DFT results

[r2SCAN] C2OSc6 [Pnnm, No. 58]: field gradient Vzz (C) = 0.20 ×10²¹ V/m², field gradient's asymmetry (C) = 0.10, field gradient Vzz (O) = -0.89 ×10²¹ V/m², field gradient's asymmetry (O) = 0.08, quadrupole coupling size (O) = 0.552 MHz, highest NQR line (O) = 0.165 MHz
[r2SCAN] Pb4ScTa3O13 [R3m]: electron mass (in the ab plane) = 0.44 m_e, electron mass (along c) = 0.35 m_e